DFT results

formula  space group  system  method  remark  result
Mg₂₁Ta₁₀N₃₀  No. 8  -  r²SCAN  -  total magnetic moment per atom 0.00 μB/atom
tetragonal Tb₂Ge₂O₇  -  (201) facet  r²SCAN  perhaps lowered by a distortion  surface energy σ 1.43 J/m²
CsY₂₁Ni₁₄Si₁₄Cl₁₄  No. 147  -  r²SCAN+rVV10  -  average volume per atom 24.3 Å³/atom
PaIrSn  No. 216  neutral iridium monovacancy (V_Ir)  r²SCAN  -  net magnetic moment of the vacancy supercell relative to the pristine supercell 0.00 Bohr magnetons
Ce₂O(PO₄)₂  No. 64  (100) facet, on: cation  r²SCAN+U  -  energy of adsorption of H₂O at a metal or metalloid ion site -0.87 eV; energy of adsorption of NH₃ at a metal or metalloid ion site -1.01 eV; cation-site adsorption energy of H₂O relative to that of NH₃ 0.14 eV
ordered Bi₂Te₁.₅S₁.₅  No. 160  (0001) facet  r²SCAN+rVV10  -  surface energy σ 0.16 J/m²
ordered Mg₁.₂₅Cd₀.₇₅HfO₄  No. 5  gap: HSE06, wavelength: 589, thickness: 500  r²SCAN+rVV10 with independent particles and HSE06's gap, at 589 nm  -  index of refraction at λ = 589 nm (if hν is below the direct bandgap) 1.92; optical birefringence at λ = 589 nm (provided ħω is below the direct bandgap) 0.009
Li₂MgHf₂N₄  No. 6  neutral nitrogen monovacancy (V_N)  r²SCAN  -  net magnetic moment of the vacancy supercell relative to the pristine supercell 1 Bohr magnetons
Nb3Rh  P4/mmm  -  r²SCAN  -  shear modulus 59 GPa; Young's modulus E 162 GPa
Ti₂WO₆  No. 162  -  r²SCAN+U  -  K_0 235 GPa
TlGa₃(BO₃)₄  No. 13  -  r²SCAN+rVV10, averaged at 300 K  -  avg. m_h* 2.35 m₀
MoO₃  No. 9  (101̄) facet  r²SCAN  -  surface energy σ 0.37 J/m²